First-principles data

scheelite-type hafnium germanate, Nb_Hf defect / HSE06 / emission width at 300 K (hole capture at charge 0) 0.63 eV
bismuth selenobromide in P6₃mc, #186 / r2SCAN+rVV10 / energy above hull 7 meV/atom / cohesive energy 2.87 eV/atom / density 6.44 g/cm³ / formation energy with spin-orbit coupling -0.532 eV/atom; vs measured: BiSeBr (Pnma): density 6.94 g/cm³ (298 K, X-ray)
Al₂GaCu₃Se₆ in C2, #5, F_Se defect, Wyckoff 4c, x = 0.25, y = 0.38, z = 0.0 / HSE06 (remark: further charges may be stable) / transition level above valence band (+1/-1) 1.12 eV / transition level below conduction band (+1/-1) 0.80 eV
ZrCo4Zn in F-43m, (100) surface, ending in Zn over 2 Co / r²SCAN / work function 4.5 eV
AgZn3InS5 in P1, interstitial H, in the growth that favours it most / r2SCAN with HSE06 band edges / formation energy with Fermi level in mid gap 1.20 eV
alpha-quartz SiO2 in P3221, B on Si's site next to interstitial Cu / HSE06 (remark: the host may rearrange around B_Si–Cu_i(-2); the host may rearrange around Cu_i(-1)) / binding energy (positive if they attract) (B_Si(-1) + Cu_i(-1) → B_Si–Cu_i(-2)) 0.03 eV
Ca2LaNbO6 in Pc / r2SCAN with HSE06 band edges / p type limit above valence band 2.25 eV / n type limit below conduction band 1.03 eV
Ga₄CdP₄S in R3m, #160, Va_P defect, at (0, 0, 0.05), Wyckoff 3a / HSE06 (remark: further charges may be stable) / transition level above valence band (+3/+1) 0.32 eV / transition level below conduction band (+3/+1) 2.04 eV / transition level above valence band (+1/0) 1.31 eV / transition level below conduction band (+1/0) 1.05 eV / transition level above valence band (0/-1) 1.43 eV / transition level below conduction band (0/-1) 0.93 eV
PdSmSb in P6₃/mmc, #194, (0001)-oriented surface, terminated by a half layer of Sm, with PdSb beneath / r²SCAN / work function 2.1 eV
Bi₂ZnCaSr in Cmc2₁, #36, neutral Va_Zn defect, zinc chemical potential at its upper limit / r2SCAN+rVV10 / formation energy 0.7 eV
Ba2MgMoO6 in Fm-3m, Nb on Mo's site / HSE06 (remark: further charges may be stable) / transition level above valence band (+1/0) 0.49 eV / transition level below conduction band (+1/0) 2.97 eV / transition level above valence band (0/-1) 0.65 eV / transition level below conduction band (0/-1) 2.81 eV
Al₂GaP₃ in Cc, #9, Va_Al defect, at (0.5, 0.08, 0.5) on Wyckoff site 4a, growth optimized to form this defect / r2SCAN with HSE06 band edges (remark: further charges may be stable) / formation energy with Fermi level at valence band top (charge +1) 2.50 eV / formation energy with Fermi level at valence band top (charge 0) 4.11 eV
Nb5Ge3 in I4/mcm, (100) surface, ending in Nb over Ge / r²SCAN / work function 3.3 eV
ZrLuSb in I4/mmm, #139, (101)-oriented surface, Sb-terminated, with Zr beneath and, on the other side, Lu-terminated, with Zr beneath / r²SCAN / mean surface energy 1.42 J/m² / mean tensile surface stress averaged over directions 1.6 N/m
BaCo2(AsO4)2 in R-3, (01-15) surface, ending in O over O / r2SCAN+U / empty surface states below conduction bottom 0.23 eV / tensile surface stress averaged over directions 0.5 N/m
MgCu₂SiSe₄ in Pmn2₁, #31 / r²SCAN / formation energy -0.6 eV per atom
Sn₂Zn₂As₃N in C2, #5, Li_Zn defect / HSE06 / transition level above valence band (0/-1) 0.01 eV / transition level below conduction band (0/-1) 0.27 eV
CrAlLa₃S₇ in P2₁, #4, (101̄)-oriented surface, S-terminated, with S and La beneath / r²SCAN / surface energy 0.8 J/m²
ScNi2Si2 in I4/mmm, neutral Sc vacancy, Sc-rich / r²SCAN / unrelaxed formation energy 4.33 eV / change of net moment 0.0 μB
β-Cu₄BaS₃, Co_Cu defect, at (0, 0.5, 0.13), Wyckoff 8f, defect E_form minimized over allowed chemical potentials / r2SCAN with HSE06 band edges (remark: The perfect crystal gains by a distortion that a defect or a carrier set off in another calculation, so it is probably unstable at 0 K, and these numbers are for the undistorted form) / formation energy with Fermi level in mid gap 0.63 eV
Ag₃Sb₂F₁₈ in P2₁/c, #14 / r2SCAN+rVV10 / layer spacing in the crystal 7.48 Å / shortest contact between layers 2.70 Å
CdSe0.257S0.743 in F-43m, random alloy / r2SCAN+rVV10 / mixing energy 2.9 meV/atom / interaction parameter 0.030 eV per shared site / density 5.03 g/cm³ / volume above Vegard's law -0.1 %
Mg2Zn3SeS4 in I-4m2, Se on S's site, site 4f at 0 0.5 0.05, in the growth that favours it most / r2SCAN with HSE06 band edges / formation energy with Fermi level in mid gap 0.01 eV
cesium tetrabromozincate in Pnma, #62, (010)-oriented surface, Br-terminated, with Cs₂ZnBr₂ beneath / r2SCAN+rVV10 / filled surface states above valence top 0.18 eV / tensile surface stress averaged over directions -0.1 N/m
zinc-blende gallium antimonide, Be_Ga-Te_Sb associate / HSE06 (remark: shallow levels aren't counted) / only stable charge 0 e
lutetium pyrogermanate in P1̄, #2, Va_Ge defect, Wyck. 2i, x/a = 0.3, y/b = 0.33, z/c = 0.73 / r2SCAN with HSE06 band edges (remark: further charges may be stable) / unpaired electrons (charge +3) 1 / unpaired electrons (charge +2) 0.00 / unpaired electrons (charge +1) 1 / unpaired electrons (charge 0) 0.00 / unpaired electrons (charge -2) 0.00 / unpaired electrons (charge -3) 1
alpha-gallium nitride, Be_Ga-P_N associate / HSE06 (remark: Be_Ga–P_N(+5) can rearrange into a lower defect; Be_Ga–P_N(+5) has rearranged away from the named sites; Be_Ga–P_N(+5) may not be converged; Be_Ga–P_N can rearrange into a lower defect) / binding energy (positive if they attract) (Fermi level at the valence band's top) 3.32 eV
Hf3TiSi4 in Pm, (012) surface, ending in Si over Si and HfTi / r²SCAN / work function 4.2 eV
boron nitride in F4̄3m, #216, C_B-Hᵢ associate / PBE0 / binding energy (positive if they attract) (C_B(+1) + H_i(+1) → C_B–H_i(+2)) -0.66 eV / binding energy (positive if they attract) (C_B(+1) + H_i(0) → C_B–H_i(+1)) 1.75 eV / binding energy (positive if they attract) (C_B(+1) + H_i(-1) → C_B–H_i(0)) 3.12 eV / binding energy (positive if they attract) (C_B(-1) + H_i(-1) → C_B–H_i(-2)) 2.19 eV
Mo₃Bi₁₀O₂₄ in C2, #5, (100)-oriented surface, O-terminated, with Bi and O beneath, from the bulk band edges / r²SCAN / electron affinity 3.5 eV
stannite Cu2HgSnSe4 in I-42m, neutral Cu vacancy, Cu-rich / r²SCAN / unrelaxed formation energy 0.60 eV / change of net moment 0.0 μB
calcium thiogallate in Fddd, #70, Ga_Ca defect, at (0.12, 0.12, 0.12), Wyckoff 8a / r2SCAN with HSE06 band edges / emission width at 300 K (electron capture at charge 0) 0.50 eV